Calculated properties

We ran optB88-vdW on Ti3S2Se4 (P-3m1) and found that its ΔEf is -1.29 eV atom⁻¹. When Al2TeS4 (C2/m) is calculated with r2SCAN+D3(BJ), the ΔEf is -0.91 eV atom⁻¹.